DFT results

HSE06 run on InAlF4 (I4/mcm) finished: calculated energy gap = 3.73 eV
r2SCAN run on NaCa₃SiS₃ (Pban), (100) facet finished: surface energy γ = 0.51 J m-2
r2SCAN run on B₄C (Cm) finished: heat of formation = -0.13 eV/atom; vs lab value: B4C (R-3m): formation enthalpy -71.1 kJ/mol (298.15 K)
r2SCAN run on SrCu6In6 (Immm), (100) surface finished: surface energy γ = 0.86 J m-2
r2SCAN run on ScTi₅N₄ (C2/m) finished: B0 = 205 GPa
r2SCAN run on Li₇Ag₃₂AuF₄₀ (P1), (001) facet (remark: may be polar) finished: surface energy γ = 0.37 J m-2
r2SCAN+rVV10 run on ordered Hg₀.₂₅Cd₀.₇₅Te (P4̄3m) finished: modulus of elasticity in shear = 13 GPa, modulus of elasticity = 37 GPa
r2SCAN+rVV10 run on CuSn₂As₃ (Cc) finished: mass per unit volume = 5.77 g/cm3, energy relative to competing phases = -27 meV per atom, atomisation energy per atom = 3.47 eV/atom, DOS(EF) = 0.01 per eV per atom
the study of adsorption in HSE06 (starting from r2SCAN+rVV10's structures) run on CuGaSiTe₄ (Pc), (010) facet, slab: large finished: ΔE_ads(CO) at the HSE06 level = -0.01 eV
r2SCAN run on Ta₄Mo₃S₁₄ (R3) finished: B0 = 42 GPa
r2SCAN run on Mg₂AlGe₂P₅ (I4̄) finished: heat of formation = -0.46 eV/atom
r2SCAN+rVV10 run on ZnBe₃Te₄ (P3m1) finished: calculated minimum direct band gap = 2.61 eV
r2SCAN run on Na8Ca2Zr26N39 (P1) finished: heat of formation = -1.62 eV/atom
r2SCAN run on W₂Pt₂C (P3̄m1), (011̄2) facet finished: surface energy γ = 1.50 J m-2
r2SCAN+rVV10 run on CoAsTe (P2₁3) finished: net spin moment = 0.00 μB/atom
r2SCAN run on Rb₂CaHgF₆ (P2₁/m) finished: depth of the electron polaron state below the conduction band minimum = 2.50 eV, electron self-trapping energy = 0.84 eV, EST (electron localised on a metal or metalloid) = 0.84 eV
r2SCAN run on VZn (Cmme) finished: mass per unit volume = 7.15 g/cm3, energy relative to competing phases = 23 meV per atom, atomisation energy per atom = 3.12 eV/atom, DOS(EF) = 0.49 per eV per atom
r2SCAN run on Pd3AuBi2Sb6 (R-3), (10-10) surface finished: surface energy γ = 0.68 J m-2
r2SCAN+D4 run on ScBr₂ (P3̄m1) finished: modulus of elasticity in shear = 12 GPa, modulus of elasticity = 30 GPa
r2SCAN run on FeRhPt4 (P2/m) finished: B0 = 245 GPa
r2SCAN run on LaN (F-43m) finished: mass per unit volume = 5.77 g/cm3, atomisation energy per atom = 5.80 eV/atom; vs lab value: LaN (Fm-3m): cohesive energy 289 kcal/mol (six-coordinate structure); LaN (cubic, Fm-3m): density 6.85 g/cm³ (theoretical density)
r2SCAN run on CsPt4CdB2 (I-42m) finished: modulus of elasticity in shear = 25 GPa, modulus of elasticity = 69 GPa
r2SCAN run on AlThF₇ (P2₁2₁2₁) finished: heat of formation = -4.14 eV/atom
HSE06 with spin-orbit coupling run on SiSe (Cmc2₁) finished: calculated energy gap = 1.01 eV
PBEsol run on Zr₅Pb₃O (P6₃/mcm) finished: net spin moment = 0.00 μB/atom
r2SCAN run on CsPd15B2S2 (C2) finished: B0 = 68 GPa
r2SCANh run on Ca₇Ta₁₆TeO₄₈ (Cm) finished: calculated energy gap = 1.68 eV
the study of doping limits (r2SCAN, against HSE06's band edges) run on Sn₁₂Ge₄Si (Fd3̄m) finished: p-type pinning energy relative to the VBM = -0.18 eV, n-type dopability limit below the conduction-band minimum (CBM) = -1.05 eV
r2SCAN run on RuSi15C16 (P3m1), (10-10) surface finished: surface energy γ = 2.41 J m-2
HSE06 run on CaAsOF5 (P1) finished: calculated minimum direct band gap = 5.73 eV
r2SCAN run on ThOs2B2 (Fddd) finished: mass per unit volume = 13.89 g/cm3, energy relative to competing phases = -92 meV per atom, atomisation energy per atom = 7.49 eV/atom, DOS(EF) = 0.27 per eV per atom
r2SCAN+rVV10 run on Hg₄Cd₃₀Te (C2/m) finished: mass per unit volume = 9.15 g/cm3, energy relative to competing phases = 54 meV per atom, atomisation energy per atom = 1.28 eV/atom, DOS(EF) = 0.31 per eV per atom